Computed values

| Compound | Symmetry | Method | Result |
|---|---|---|---|
| Tl2Mo2O7 | P-1 | r2SCAN+rVV10 | ΔE vs. competing phases 21 meV atom⁻¹ |
| ScBC | P63/mmc | r2SCAN meta-GGA | ΔE vs. competing phases 45 meV atom⁻¹; density of states at the Fermi energy 0.12 per eV per atom |
| Nb2NClF6 | Pma2 | r2SCAN+D4 | ΔE vs. competing phases 25 meV atom⁻¹ |
| SiBPF10 | Cm | r2SCAN+rVV10 | ΔE vs. competing phases 24 meV atom⁻¹ |
| PbTeI6 | R3 | rev-vdW-DF2 | ΔE vs. competing phases 1 meV atom⁻¹ |
| LiAsSe2 | Cc | HSE06 hybrid DFT | ΔE vs. competing phases 8 meV atom⁻¹ |
| AlB2P3O12 | P1 | r2SCAN meta-GGA | ΔE vs. competing phases 37 meV atom⁻¹ |
| PdAg2H2 | P-3m1 | r2SCAN meta-GGA | ΔE vs. competing phases 72 meV atom⁻¹; density of states at the Fermi energy 0.16 per eV per atom |
| Sc2InC | R-3m | r2SCAN meta-GGA | ΔE vs. competing phases 6 meV atom⁻¹; density of states at the Fermi energy 0.27 per eV per atom |
| TiNbC2 | P63/mmc | r2SCAN meta-GGA | ΔE vs. competing phases 65 meV atom⁻¹; density of states at the Fermi energy 0.49 per eV per atom |
| MoZnAl2 | I4/mmm | r2SCAN meta-GGA | ΔE vs. competing phases 52 meV atom⁻¹; density of states at the Fermi energy 0.32 per eV per atom |
| Mg5InGa | P4/mmm | r2SCAN meta-GGA | ΔE vs. competing phases 1 meV atom⁻¹; density of states at the Fermi energy 0.30 per eV per atom |
| Li2GeSiO5 | Cm | r2SCAN+rVV10 | ΔE vs. competing phases 132 meV atom⁻¹ |
| Na3Sc(BO3)2 | P-1 | r2SCAN meta-GGA | ΔE vs. competing phases 7 meV atom⁻¹ |
| NaAlS2 | R-3m | r2SCAN meta-GGA | ΔE vs. competing phases 41 meV atom⁻¹ |
| PbI2 | Pnma | r2SCAN+rVV10 | ΔE vs. competing phases 40 meV atom⁻¹ |
| Li4CdP2 | R3m | r2SCAN+rVV10 | ΔE vs. competing phases 35 meV atom⁻¹ |
| HfTiNi | Ima2 | r2SCAN meta-GGA | ΔE vs. competing phases 35 meV atom⁻¹; density of states at the Fermi energy 0.68 per eV per atom |
| AuInS2 | R-3m | r2SCAN+rVV10 | ΔE vs. competing phases -5 meV atom⁻¹ |
| ZrO2 | Pnma | r2SCAN meta-GGA | ΔE vs. competing phases 21 meV atom⁻¹ |
| LiSi6S | R-3m | r2SCAN+rVV10 | ΔE vs. competing phases 39 meV atom⁻¹ |
| CaPbLaF7 | Imm2 | r2SCAN meta-GGA | ΔE vs. competing phases 46 meV atom⁻¹ |
| PbAl3Te4 | P-3m1 | r2SCAN+rVV10 | ΔE vs. competing phases 67 meV atom⁻¹ |
| HB4O5F3 | P1 | r2SCAN meta-GGA | ΔE vs. competing phases 26 meV atom⁻¹ |